Computed values

| crystal | case | functional | remark | result |
|---|---|---|---|---|
| gaseous Ta(O)H⁺ | doublet, cation of: hydridooxotantalum | ωB97X-D3(BJ) | a ground state's spin is unsure | Hirshfeld charge of the tantalum atom 1.26 e; Hirshfeld charge of the oxygen atom -0.23 e; Hirshfeld charge of the hydrogen atom -0.03 e; integrated spin density on the Ta atom (Hirshfeld partitioning) 1.02; integrated spin density on the O atom (Hirshfeld partitioning) -0.02; integrated spin density on the H atom (Hirshfeld partitioning) 0.00 |
| gaseous TaOF3 | name: trifluorooxotantalum | ωB97X-D3(BJ) | - | Hirshfeld charge of the tantalum atom 1.03 e; Hirshfeld charge of the oxygen atom -0.39 e; Hirshfeld charge per F atom -0.21 e |